Calculated properties

* In atom dissolved interstitially in amorphous TaB2, relaxed from the largest voids, mean over sites: RPBE on r2SCAN geometries (remark: the same calculation in r2SCAN missed its lab check; a learned potential made the glass; other atoms move most in some hops; single hops understate the barrier to diffusion) activation energy of the lowest-barrier elementary jump 2.17 eV, saddle-point solution energy of the lowest-barrier hop vs. bulk In 5.94 eV